Calculated properties

[HSE06 on r²SCAN+rVV10 geometries] TiO2 (structure type α-PbO2) with C-for-Ti substitution at a level of 1 C per 8 f.u., stress-free, space group P1 (remark: not checked against measurements; the α-PbO2-type cell's phonons weren't tested): calculated band gap = 4.18 eV
[vdW-DF2] NO adsorbed on bare Rh(111), coverage 1.01 per nm², intact (remark: the same calculation in r2SCAN+rVV10 missed its lab check): adsorption energy (negative if bound) = -2.03 eV
[B2GP-PLYP-D3(BJ)//ωB97X-D3(BJ)] the gas-phase ion-pair formation e⁻ + Fe(C2Me2)(CO)3 → Fe(CO)3⁻ + MeC≡CMe⁺ + e⁻, C2Me2: 2-butyne (remark: not checked against measurements; the double hybrid and the other functionals disagree; a ground state's spin is unsure; spin-contaminated): thermochemical threshold energy at 0 K = 10.79 eV
[ωB97M-V/SMD//B3LYP-D4] second transition state of Si-O bond rupture in the wet etching of SiO2 by aqueous OH⁻ (cluster model Si(OH)2F-OSi(OH)3), 3 further explicit waters, etchant at 1 mol/L, associative path; at this point: Si-O breaks: Si-O Wiberg bond order (bond to the leaving group) = 0.21, intrinsic atomic orbital charge on the central Si = 1.94 e, intrinsic atomic orbital charge on the leaving O = -1.07 e
[transition-state theory on optB88-vdW//r²SCAN+rVV10] TiN(100) (clean surface), reaction MoCl5 → MoCl4* + Cl*, 1.16 nm² cell, gas at 10 Pa (remark: r2SCAN+rVV10 missed its lab check on sticking probabilities): Arrhenius activation energy of the reaction from the adsorbed state (250 °C) = 0.83 eV, log10 of the rate constant of the reaction from the adsorbed state in s⁻¹ (250 °C) = 4.8, log10 of the reverse rate constant in s⁻¹ (250 °C) = 1.9, log10 of the forward rate per site in s⁻¹, ignoring the reverse reaction (250 °C) = 4.1
[harmonic transition-state theory on RPBE//rev-vdW-DF2] elementary step SiI* → I* + Si* on the Si-terminated NbSi2(10-12) slab (remark: a pose with a barely broken bond is lower; the saddle is mainly another motion than the bond's breaking): log10 of the forward rate constant in s⁻¹ (200 °C) = 6.4, log10 of the forward rate constant in s⁻¹ (300 °C) = 7.4, log10 of the forward rate constant in s⁻¹ (400 °C) = 8.1
[B3LYP-D4/C-PCM] TS1 of Si(OH)3-NH2 + H2O (silicon nitride cluster model, Si–N cleavage, HF-assisted, aq.), 3 further explicit waters, etchant at 1 mol/L, associative path; at this point: Si-O forms: Si-N distance (bond to the leaving group) = 1.872 Å, magnitude of the imaginary frequency = 106 cm-1, Si-O distance (forming bond) = 2.391 Å, angle between the forming bond and the bond to the leaving group = 173 degrees
[r²SCAN ΔSCF on r²SCAN+rVV10 geometries] a-HfO2 (6.7 OH/nm²), C atom (bonded to 2 O and C) of intact adsorbed acetic acid, coverage 0.84 per nm² (remark: not checked against measurements; one small patch, and a learned potential made the glass): initial-state part of the C 1s shift (relative to C bonded to 2 O and C in gaseous AcOH) = 0.66 eV